compound & symmetry & system & theory & result \\
\hline
Cu$_4$HfO$_4$ & No. 13 & - & r2SCAN & formation enthalpy -1.52 eV atom⁻¹ \\
NaCu$_2$TiTe$_3$ & No. 160 & double counting: fixed, bands: r2scan, kelvin: 600 & r²SCAN+DMFT at 600 K with a fixed double counting & proportion of states on the magnetic ions at the poorer edge of the DMFT band gap, defined as 0 if the gap is absent or set by a broad band 0.00 % \\